Relaxed structures from a DFT study of interstitial C near the interface of SiO2 on 4H-SiC(1-100)

They can include metastable forms and reference structures, such as a clean host or a free molecule. Learned potentials proposed many of the starting structures, and made any amorphous part.

A periodic cell (C81H4O69Si112, charge -1, net moment 1 μB), relaxed in r2SCAN:
266
Lattice="12.3112 0 0 0 10.0772 0 -0.1149 0.7693 25.09" pbc="T T T"
Si 4.628 5.252 0.06
Si 7.635 5.158 0.191
C 7.758 7.065 0.227
C 1.522 7.185 0.241
H 3.034 10.007 0.2
Si 10.764 5.147 0.35
Si 1.529 5.275 0.299
C 10.748 7.04 0.362
C 4.59 7.102 0.56
Si 3.009 2.759 1.139
C 9.176 4.546 1.143
C 6.12 4.553 1.062
Si 6.114 2.689 1.151
Si 9.195 2.703 1.248
Si 12.299 2.66 1.181
C 0.007 4.544 1.169
C 3.057 4.634 1.155
Si 3.047 7.78 1.212
Si 6.173 7.763 1.16
Si 9.222 7.755 1.203
Si 12.299 7.757 1.173
C 3.03 9.646 1.238
C 12.238 9.638 1.212
C 6.184 9.65 1.188
C 9.204 9.652 1.202
Si 4.598 0.2 2.033
C 4.559 2.095 2.015
Si 1.496 0.204 2.065
Si 7.678 0.19 2.111
Si 10.732 0.186 2.114
C 1.513 2.085 2.072
C 7.65 2.082 2.094
C 10.75 2.083 2.096
Si -0.008 5.201 2.946
Si 3.069 5.243 2.911
Si 6.128 5.218 2.868
Si 9.197 5.211 2.925
C -0.013 7.103 2.946
C 6.193 7.114 2.947
C 3.044 7.133 2.982
C 9.224 7.109 2.963
Si 1.518 2.71 3.833
Si 4.582 2.711 3.797
Si 7.666 2.708 3.843
C 1.529 4.596 3.845
C 4.601 4.6 3.806
C 7.663 4.592 3.819
C 10.747 4.592 3.829
Si 4.615 7.744 3.807
Si 10.764 7.731 3.842
C 1.505 9.633 3.847
C 4.607 9.636 3.823
Si 10.754 2.706 3.852
Si 1.517 7.743 3.852
Si 7.694 7.735 3.853
C 7.687 9.624 3.872
C 10.749 9.621 3.874
Si -0.02 0.185 4.739
Si 3.059 0.183 4.707
Si 6.136 0.185 4.718
Si 9.218 0.184 4.75
C -0.022 2.082 4.736
C 3.055 2.08 4.712
C 6.123 2.079 4.704
C 9.215 2.08 4.739
Si 1.521 5.225 5.616
Si 4.602 5.226 5.58
Si 7.677 5.224 5.594
Si 10.754 5.224 5.604
C 1.516 7.119 5.637
C 4.611 7.122 5.6
C 7.695 7.116 5.627
C 10.762 7.116 5.624
Si -0.024 2.707 6.498
Si 3.056 2.704 6.476
Si 6.136 2.704 6.465
Si 9.222 2.706 6.504
C -0.027 4.595 6.511
C 3.067 4.594 6.503
C 6.134 4.591 6.475
C 9.222 4.594 6.499
Si -0.02 7.741 6.519
Si 3.07 7.739 6.494
Si 6.15 7.742 6.486
Si 9.228 7.742 6.51
C -0.02 9.629 6.518
C 3.059 9.629 6.494
C 6.145 9.631 6.496
C 9.228 9.631 6.524
C 4.601 2.076 7.34
C 1.51 2.079 7.372
C 7.676 2.08 7.368
C 10.762 2.088 7.416
Si 1.52 10.261 7.384
Si 4.602 10.258 7.362
Si 7.684 10.263 7.381
Si 10.764 10.267 7.41
Si 6.137 5.223 8.239
Si -0.034 5.225 8.29
Si 3.069 5.221 8.285
Si 9.225 5.227 8.273
C -0.025 7.118 8.308
C 3.074 7.116 8.286
C 6.16 7.115 8.259
C 9.231 7.12 8.289
Si 1.502 2.697 9.136
Si 4.608 2.703 9.087
Si 7.677 2.707 9.131
C 7.67 4.594 9.111
Si 4.637 7.73 9.148
C 4.611 9.614 9.133
Si 10.765 2.713 9.197
C 1.506 4.587 9.161
C 4.623 4.592 9.177
C 10.743 4.604 9.226
Si 1.528 7.742 9.165
Si 7.691 7.747 9.16
Si 10.748 7.748 9.199
C 1.517 9.628 9.168
C 7.695 9.632 9.158
C 10.771 9.637 9.192
C 3.068 2.045 9.924
C 6.123 2.069 9.972
C 9.209 2.079 10.036
Si 3.076 10.225 10.016
Si 6.143 10.262 10.003
C 0 2.097 10.12
Si -0.007 10.27 10.092
Si 9.231 10.274 10.056
Si 1.502 5.234 10.925
Si 7.663 5.234 10.855
C 1.535 7.125 10.947
C 4.681 7.112 10.935
C 7.698 7.132 10.946
Si 4.664 5.218 10.986
Si 10.735 5.258 11.03
C 10.731 7.15 11.009
Si 3.054 2.7 11.617
Si 6.082 2.673 11.723
Si 9.224 2.686 11.804
C 3.053 4.585 11.753
C 9.137 4.562 11.789
Si 3.129 7.694 11.781
Si -0.012 7.762 11.825
Si 6.188 7.797 11.832
C 3.09 9.566 11.805
C 6.154 9.672 11.773
C 9.238 9.693 11.848
Si 0 2.757 11.931
C 6.223 4.547 11.87
C -0.026 4.65 11.936
Si 9.195 7.815 11.877
C 0 9.626 11.891
C 1.626 2.058 12.649
C 4.53 2.086 12.602
C 7.619 2.111 12.643
C 10.751 2.09 12.723
Si 1.585 10.234 12.687
Si 4.608 10.272 12.662
Si 7.665 10.323 12.681
Si 10.782 10.295 12.792
O 8.712 4.935 13.165
O 3.312 6.914 13.229
O -0.056 7.101 13.33
Si 7.168 4.44 13.534
Si 3.011 5.327 13.457
O 6.394 7.479 13.46
O 8.994 7.552 13.507
Si 0.103 5.5 13.621
H 10.684 2.475 13.75
O 7.32 2.827 13.899
O 2.133 2.528 13.953
Si 3.778 2.766 14.135
H 4.645 9.815 14.067
O 1.585 5.25 14.205
O 7.625 9.704 14.194
O 1.742 9.786 14.233
O 4.021 4.393 14.338
Si 7.67 8.072 14.325
O 10.863 9.841 14.365
O 11.404 5.054 14.797
O 6.668 5.108 14.884
O 4.207 2.055 15.496
O 2.851 7.78 15.635
Si 1.809 9.026 15.65
O 7.669 7.773 15.911
O 0.296 8.528 15.95
Si 11.231 9.385 15.879
Si 11.335 4.648 16.361
Si 6.108 5.145 16.396
O 5.059 6.379 16.448
O 11.011 3.062 16.45
O 10.035 8.537 16.511
O 11.472 0.573 16.841
Si 3.979 7.514 16.777
O 2.325 10.082 16.779
Si 4.207 2.805 16.932
O 5.488 3.764 16.966
O 10.113 5.438 17.044
O 2.946 3.802 17.108
O 0.444 4.887 17.143
O 4.661 8.988 17.077
Si 8.577 8.332 17.169
O 7.402 5.274 17.308
Si 11.668 2.005 17.49
O 0.912 2.382 17.731
Si 3.643 10.109 17.741
O 7.962 9.727 17.771
O 4.221 1.536 17.947
Si 1.523 3.882 17.855
Si 8.811 5.541 17.999
O 3.104 7.108 18.088
O 8.701 7.156 18.315
O 10.992 2.151 18.941
O 8.943 4.38 19.134
O 3.28 9.524 19.208
Si 8.136 10.228 19.338
O 1.807 4.295 19.385
Si 3.377 7.914 19.475
O 9.69 9.784 19.552
O 7.947 1.797 19.686
O 4.93 7.514 19.775
O 7.129 9.217 20.133
Si 8.552 3.276 20.292
O 11.773 8.178 20.373
Si 11.238 2.168 20.548
O 2.185 7.546 20.487
Si 10.708 9.371 20.742
Si 6.1 8.103 20.753
Si 1.201 4.313 20.891
O 0.14 3.105 21.008
O 11.531 0.66 21.064
O 9.86 2.796 21.122
O 0.432 5.739 21.065
Si 0.688 7.341 21.093
O 7.734 4.248 21.353
O 6.82 6.782 21.372
O 5.217 8.979 21.75
O 9.664 8.993 21.911
O 2.391 4.017 21.964
Si 7.755 5.689 22.16
O 9.198 6.473 22.285
O 0.689 7.888 22.595
Si 9.332 7.919 23.053
O 2.905 9.165 23.078
Si 4.519 9.042 23.184
Si 2.716 4.351 23.525
O 7.388 5.417 23.721
Si 1.438 8.832 23.662
O 0.724 10.309 23.694
O 5.01 10.511 23.724
O 4.143 5.053 23.787
O 7.666 0.89 23.876
O 10.486 0.869 23.904
O 1.495 5.386 23.893
O 7.95 8.245 23.9
H 10.684 5.501 24.026
O 10.615 8.129 24.03
C 4.855 7.607 24.207
Si 11.969 1.046 24.59
Si 6.19 1.097 24.578
Si 9.074 1.209 24.628
O 2.708 3.111 24.62
O 5.986 2.705 24.774
O 12.186 2.665 24.791
O 9.087 2.83 24.839

A periodic cell (C81H4O69Si112, charge +1, net moment 1 μB), relaxed in r2SCAN:
266
Lattice="12.3112 0 0 0 10.0772 0 -0.1149 0.7693 25.09" pbc="T T T"
Si 4.512 5.3 0.169
C 1.464 7.2 0.201
C 4.588 7.213 0.185
H 3.021 10.06 0.176
Si 1.47 5.31 0.29
C 10.704 7.037 0.312
Si 10.738 5.143 0.356
C 7.586 7.505 0.465
C 6.091 4.6 0.978
Si 6.076 2.696 1.134
Si 12.288 2.669 1.146
Si 3.009 2.814 1.115
C 9.13 4.547 1.092
Si 3.015 7.788 1.126
Si 9.183 2.695 1.226
C 12.294 4.558 1.162
C 3.022 4.704 1.176
Si 12.264 7.776 1.161
Si 9.259 7.883 1.223
C 3.022 9.657 1.199
C 6.112 9.719 1.219
C 9.199 9.735 1.213
C 12.22 9.654 1.186
Si 5.988 7.862 1.25
Si 1.481 0.217 2.045
C 1.514 2.11 2.022
C 4.527 2.146 2.008
Si 7.642 0.231 2.12
Si 10.739 0.231 2.118
Si 4.542 0.257 2.057
C 7.621 2.117 2.066
C 10.742 2.115 2.073
Si 6.102 5.244 2.863
Si 9.155 5.238 2.892
Si 12.27 5.223 2.943
Si 3.026 5.276 2.944
C 9.192 7.142 2.925
C 12.265 7.124 2.924
C 3.024 7.165 2.918
C 6.081 7.142 2.951
Si 1.496 2.73 3.816
Si 4.552 2.74 3.807
Si 7.637 2.734 3.833
Si 10.729 2.733 3.84
C 1.495 4.619 3.834
C 4.574 4.626 3.789
C 7.63 4.625 3.786
C 10.705 4.62 3.796
Si 1.488 7.771 3.827
Si 4.545 7.78 3.842
Si 7.643 7.766 3.832
Si 10.74 7.757 3.84
C 1.48 9.66 3.823
C 4.564 9.67 3.825
C 10.725 9.646 3.859
C 7.652 9.65 3.859
Si 3.021 0.211 4.718
Si 6.102 0.212 4.724
Si 9.192 0.206 4.746
Si 12.267 0.208 4.736
C 3.025 2.105 4.7
C 6.097 2.106 4.688
C 9.186 2.104 4.713
C 12.266 2.106 4.709
Si 1.49 5.245 5.616
Si 4.574 5.247 5.584
Si 7.646 5.247 5.586
Si 10.72 5.245 5.592
C 1.492 7.14 5.605
C 4.566 7.143 5.602
C 7.657 7.138 5.593
C 10.731 7.135 5.603
Si 3.026 2.723 6.478
Si 6.11 2.722 6.465
Si 9.195 2.723 6.497
Si 12.262 2.725 6.49
C 3.038 4.612 6.488
C 6.107 4.61 6.458
C 9.19 4.612 6.474
C 12.252 4.613 6.489
Si 3.032 7.76 6.504
Si 6.117 7.763 6.484
Si 9.196 7.762 6.499
Si 12.266 7.76 6.508
C 3.026 9.649 6.489
C 6.115 9.649 6.486
C 9.2 9.649 6.508
C 12.266 9.647 6.503
C 4.573 2.092 7.327
C 1.481 2.095 7.36
C 7.65 2.094 7.352
C 10.736 2.103 7.396
Si 1.49 10.278 7.389
Si 4.573 10.274 7.366
Si 7.658 10.278 7.381
Si 10.738 10.281 7.407
Si 6.113 5.236 8.236
C 6.135 7.128 8.245
Si 3.044 5.234 8.284
Si 9.199 5.239 8.264
Si 12.252 5.237 8.282
C 3.046 7.128 8.279
C 9.203 7.132 8.267
C 12.264 7.13 8.287
Si 1.476 2.707 9.135
Si 4.583 2.713 9.086
Si 7.654 2.715 9.128
C 1.481 4.597 9.145
C 7.647 4.603 9.094
Si 4.612 7.74 9.149
C 4.586 9.624 9.127
C 7.672 9.641 9.148
Si 10.742 2.721 9.192
C 4.6 4.602 9.164
C 10.719 4.613 9.206
Si 1.502 7.752 9.165
Si 7.668 7.756 9.156
Si 10.724 7.757 9.189
C 1.491 9.638 9.163
C 10.749 9.646 9.182
C 3.042 2.054 9.915
C 6.101 2.075 9.96
C 9.188 2.084 10.022
Si 3.051 10.233 10.019
Si 6.121 10.268 10.004
C -0.024 2.103 10.113
Si -0.03 10.277 10.098
Si 9.209 10.279 10.057
Si 7.646 5.237 10.846
Si 1.484 5.238 10.917
C 1.514 7.129 10.938
C 4.661 7.115 10.929
C 7.679 7.135 10.934
Si 4.646 5.221 10.983
Si 10.718 5.26 11.017
C 10.711 7.153 10.991
Si 3.031 2.7 11.617
Si 6.064 2.673 11.717
C 3.034 4.588 11.744
Si 9.207 2.682 11.799
C 9.123 4.559 11.77
Si 3.109 7.699 11.78
Si -0.034 7.765 11.817
Si 6.172 7.798 11.833
C 3.071 9.569 11.799
C 6.136 9.672 11.769
C 9.219 9.693 11.845
Si -0.018 2.754 11.935
C 6.208 4.547 11.856
C -0.042 4.648 11.916
Si 9.177 7.816 11.872
C -0.019 9.627 11.895
C 4.512 2.086 12.588
C 7.601 2.106 12.634
C 1.609 2.047 12.659
C 10.731 2.086 12.723
Si 1.572 10.218 12.708
Si 4.59 10.273 12.659
Si 7.647 10.317 12.689
Si 10.762 10.29 12.804
O 8.704 4.935 13.142
O 3.29 6.926 13.232
O 12.231 7.098 13.315
Si 7.163 4.439 13.517
Si 3 5.333 13.454
O 6.385 7.475 13.457
O 8.983 7.545 13.5
Si 0.092 5.498 13.597
H 10.659 2.482 13.746
O 7.307 2.828 13.885
O 2.122 2.528 13.955
Si 3.769 2.768 14.125
H 4.628 9.815 14.062
O 1.57 5.249 14.19
O 1.754 9.707 14.24
O 7.611 9.69 14.2
O 4.015 4.395 14.324
Si 7.663 8.057 14.333
O 10.837 9.817 14.375
O 11.393 5.029 14.758
O 6.68 5.113 14.863
O 4.212 2.042 15.473
Si 1.792 8.957 15.673
O 2.822 7.694 15.753
O 7.678 7.733 15.918
O 0.267 8.465 15.94
Si 11.216 9.349 15.885
Si 11.372 4.605 16.314
O 11.078 3.012 16.39
Si 6.141 5.118 16.379
O 5.12 6.374 16.439
O 9.996 8.574 16.574
O 11.534 0.528 16.84
Si 4.042 7.494 16.814
O 2.303 10.03 16.792
Si 4.229 2.798 16.904
O 5.524 3.734 16.94
O 10.151 5.369 17.018
O 3 3.838 17.065
O 0.477 4.868 17.096
O 4.672 9 17.061
Si 8.56 8.227 17.22
O 7.445 5.203 17.285
Si 11.758 1.976 17.43
O 1.001 2.361 17.652
Si 3.638 10.105 17.723
Si 1.571 3.875 17.79
O 4.199 1.538 17.927
Si 8.856 5.427 17.974
O 7.829 9.487 17.977
O 3.371 7.061 18.233
O 8.758 7.033 18.338
O 11.117 2.154 18.9
O 9.002 4.225 19.073
O 3.315 9.536 19.215
O 1.842 4.272 19.334
O 9.77 9.729 19.518
Si 8.168 10.062 19.474
Si 3.537 7.964 19.565
O 7.991 1.633 19.689
O 12.117 8.221 20.025
O 5.042 7.747 20.108
Si 8.642 3.084 20.197
Si 11.366 2.13 20.497
Si 10.978 9.296 20.497
O 2.395 7.49 20.586
O 7.261 9.187 20.559
Si 1.254 4.334 20.832
O 0.224 3.103 21.029
O 0.488 5.767 20.991
Si 0.838 7.351 20.963
O 11.693 10.68 20.957
O 9.95 2.665 21.071
Si 6.276 7.982 21.111
O 7.759 3.976 21.252
O 7.055 6.56 21.304
O 10.132 8.55 21.641
O 2.473 4.153 21.922
Si 7.905 5.382 22.035
O 9.436 6.031 22.181
O 0.659 7.961 22.45
O 5.578 8.274 22.563
Si 9.765 7.518 22.753
O 2.971 8.948 23.113
O 8.289 7.989 23.404
Si 2.744 4.532 23.467
O 7.438 5.04 23.569
Si 1.416 8.803 23.594
Si 4.511 8.899 23.605
O 4.081 5.469 23.74
O 0.774 10.316 23.674
O 4.994 10.463 23.728
O 7.644 0.823 23.914
O 10.481 0.82 23.886
O 1.448 5.438 23.881
H 10.678 5.47 24.044
O 10.745 8.003 23.965
C 7.748 7.516 24.485
Si 11.979 1.04 24.551
Si 6.158 1.101 24.582
Si 9.075 1.21 24.605
O 2.862 3.295 24.557
O 5.957 2.712 24.75
O 12.188 2.663 24.756
O 9.079 2.829 24.805
Si 7.526 5.686 25.064

A periodic cell (C81H4O69Si112, charge -1, net moment 1 μB), relaxed in r2SCAN:
266
Lattice="12.3112 0 0 0 10.0772 0 -0.1149 0.7693 25.09" pbc="T T T"
Si 4.533 5.309 0.168
C 1.464 7.21 0.214
C 4.596 7.214 0.184
H 3.032 10.065 0.184
Si 10.712 5.166 0.347
Si 1.463 5.321 0.298
C 10.686 7.057 0.325
C 7.638 7.313 0.48
C 6.081 4.594 0.977
Si 6.074 2.714 1.123
Si 3.013 2.823 1.129
C 9.122 4.562 1.09
Si 3.038 7.792 1.121
Si 9.182 2.728 1.218
Si 12.28 2.686 1.155
C 12.287 4.572 1.165
C 3.019 4.712 1.175
Si 6.098 7.822 1.19
Si 9.179 7.849 1.194
Si 12.241 7.784 1.151
C 3.028 9.663 1.207
C 6.118 9.708 1.232
C 9.209 9.732 1.233
C 12.222 9.666 1.198
Si 1.483 0.224 2.041
Si 4.564 0.254 2.05
C 1.512 2.119 2.03
C 4.526 2.147 2.018
Si 7.649 0.233 2.107
Si 10.725 0.24 2.116
C 7.62 2.124 2.062
C 10.745 2.128 2.085
Si 6.111 5.263 2.828
Si 12.264 5.234 2.937
Si 3.033 5.284 2.939
Si 9.15 5.263 2.862
C 12.264 7.135 2.928
C 3.029 7.173 2.922
C 6.082 7.155 2.953
C 9.206 7.158 2.957
Si 1.498 2.74 3.814
Si 7.639 2.747 3.814
Si 10.73 2.749 3.833
Si 4.555 2.751 3.798
C 1.496 4.628 3.838
C 4.579 4.635 3.791
C 7.631 4.634 3.783
C 10.706 4.632 3.804
Si 1.489 7.778 3.814
Si 4.563 7.785 3.826
Si 7.648 7.766 3.817
Si 10.732 7.765 3.837
C 1.484 9.668 3.828
C 4.566 9.677 3.832
C 7.655 9.658 3.865
C 10.732 9.657 3.87
Si 3.027 0.217 4.709
Si 6.108 0.218 4.712
Si 9.193 0.214 4.736
Si 12.268 0.217 4.729
C 3.026 2.113 4.705
C 6.1 2.114 4.689
C 9.187 2.113 4.715
C 12.269 2.115 4.717
Si 1.493 5.253 5.609
Si 4.578 5.255 5.571
Si 7.648 5.256 5.567
Si 10.723 5.255 5.582
C 1.495 7.148 5.608
C 7.659 7.146 5.601
C 10.74 7.145 5.617
C 4.568 7.15 5.606
Si 3.029 2.73 6.471
Si 6.113 2.73 6.453
Si 9.197 2.731 6.485
Si 12.265 2.733 6.484
C 3.042 4.62 6.492
C 6.111 4.617 6.459
C 9.192 4.62 6.476
C 12.256 4.621 6.496
Si 3.037 7.765 6.495
Si 6.12 7.768 6.476
Si 9.199 7.767 6.49
Si 12.27 7.766 6.504
C 3.029 9.656 6.494
C 6.119 9.656 6.49
C 9.204 9.657 6.512
C 12.271 9.655 6.509
C 4.577 2.099 7.329
C 1.484 2.102 7.365
C 7.653 2.101 7.354
C 10.738 2.11 7.399
Si 1.494 10.284 7.384
Si 4.577 10.28 7.358
Si 7.661 10.284 7.373
Si 10.741 10.287 7.4
Si 6.117 5.241 8.226
C 6.138 7.134 8.249
Si 3.047 5.24 8.277
Si 9.201 5.245 8.255
Si 12.255 5.243 8.277
C 3.049 7.134 8.283
C 9.207 7.138 8.272
C 12.269 7.136 8.295
Si 1.48 2.712 9.13
Si 4.587 2.718 9.079
Si 7.657 2.72 9.12
C 1.485 4.602 9.15
C 7.65 4.608 9.096
Si 4.615 7.745 9.144
C 4.59 9.63 9.13
Si 10.744 2.727 9.185
C 4.604 4.607 9.166
C 10.721 4.618 9.209
Si 1.506 7.756 9.163
Si 7.671 7.761 9.151
Si 10.727 7.762 9.184
C 1.494 9.643 9.168
C 7.675 9.647 9.151
C 10.752 9.651 9.185
C 3.046 2.058 9.918
C 6.104 2.079 9.961
C 9.19 2.089 10.024
Si 3.055 10.238 10.015
Si 6.125 10.272 9.999
C -0.022 2.107 10.115
Si -0.027 10.281 10.095
Si 9.212 10.283 10.052
Si 7.649 5.24 10.841
Si 1.486 5.242 10.915
C 1.518 7.133 10.944
C 4.665 7.119 10.932
C 7.682 7.139 10.937
Si 4.649 5.225 10.977
Si 10.72 5.263 11.013
C 10.715 7.157 10.994
Si 3.034 2.703 11.614
Si 6.067 2.676 11.713
C 3.037 4.591 11.746
Si 9.209 2.686 11.795
C 9.125 4.563 11.773
Si 3.113 7.702 11.779
Si -0.031 7.766 11.819
Si 6.176 7.802 11.832
C 3.075 9.572 11.802
C 6.14 9.676 11.77
C 9.223 9.696 11.847
Si -0.017 2.756 11.93
C 6.21 4.551 11.857
C -0.04 4.65 11.919
Si 9.18 7.819 11.87
C -0.015 9.629 11.899
C 4.515 2.09 12.591
C 7.603 2.109 12.635
C 1.611 2.05 12.658
C 10.733 2.088 12.725
Si 1.576 10.22 12.708
Si 4.594 10.277 12.657
Si 7.65 10.319 12.687
Si 10.765 10.29 12.804
O 8.705 4.938 13.147
O 3.294 6.928 13.234
O 12.23 7.097 13.319
Si 7.162 4.442 13.514
Si 3.003 5.336 13.452
O 6.39 7.48 13.46
O 8.989 7.549 13.5
Si 0.093 5.497 13.599
H 10.663 2.483 13.748
O 7.309 2.831 13.887
O 2.123 2.531 13.957
Si 3.769 2.77 14.125
H 4.633 9.821 14.062
O 1.574 5.254 14.19
O 1.762 9.715 14.244
O 7.617 9.693 14.201
O 4.013 4.397 14.328
Si 7.67 8.059 14.334
O 10.843 9.817 14.378
O 11.404 5.025 14.77
O 6.67 5.112 14.861
O 4.209 2.042 15.473
O 2.833 7.693 15.744
Si 1.803 8.956 15.673
O 7.688 7.728 15.917
O 0.279 8.459 15.932
Si 11.224 9.339 15.885
Si 11.381 4.588 16.324
O 11.096 2.993 16.387
Si 6.145 5.113 16.382
O 5.12 6.365 16.452
O 10.011 8.546 16.565
Si 4.04 7.488 16.824
O 2.312 10.02 16.8
O 11.54 10.592 16.843
Si 4.231 2.791 16.908
O 5.528 3.725 16.935
O 10.154 5.34 17.027
O 3.006 3.832 17.077
O 0.484 4.852 17.108
O 4.678 8.992 17.058
Si 8.575 8.209 17.227
O 7.455 5.191 17.274
Si 11.769 1.961 17.439
O 1.016 2.345 17.645
Si 3.647 10.09 17.738
Si 1.577 3.861 17.81
O 4.207 1.527 17.925
Si 8.859 5.397 17.991
O 7.856 9.473 17.974
O 3.344 7.066 18.228
O 8.77 7.008 18.334
O 11.136 2.147 18.904
O 8.993 4.18 19.064
O 3.332 9.522 19.224
O 1.848 4.249 19.349
O 9.794 9.706 19.517
Si 8.185 10.02 19.496
Si 3.563 7.943 19.581
O 7.998 1.593 19.703
O 5.088 7.711 20.031
O 12.168 8.231 20.017
Si 8.627 3.059 20.224
Si 11.368 2.114 20.511
O 7.278 9.115 20.537
Si 10.994 9.266 20.517
O 2.424 7.478 20.607
Si 1.258 4.33 20.855
O 0.222 3.099 21.03
O 0.505 5.768 20.985
Si 0.858 7.356 20.987
O 11.701 10.666 20.958
O 9.953 2.647 21.07
Si 6.276 7.92 21.128
O 7.744 3.946 21.251
O 6.945 6.451 21.332
O 10.174 8.482 21.624
O 2.47 4.143 21.939
Si 7.84 5.325 22.129
O 9.328 6.058 22.249
O 0.67 7.966 22.465
O 5.45 8.285 22.469
Si 9.583 7.592 22.789
O 2.955 8.991 23.138
O 8.106 8.154 23.2
Si 2.745 4.537 23.489
O 7.41 4.854 23.622
Si 1.412 8.817 23.619
Si 4.505 8.898 23.615
O 4.078 5.467 23.739
O 0.757 10.325 23.68
O 5.014 10.451 23.731
O 10.481 0.831 23.891
O 7.649 0.874 23.919
O 1.445 5.443 23.885
H 10.706 5.478 24.044
O 10.63 8.026 23.97
C 7.604 7.457 24.314
Si 6.167 1.092 24.602
Si 11.967 1.05 24.567
Si 9.075 1.207 24.634
O 2.853 3.295 24.57
O 5.915 2.697 24.762
O 12.193 2.673 24.766
O 9.117 2.827 24.82
Si 7.504 5.807 25.003
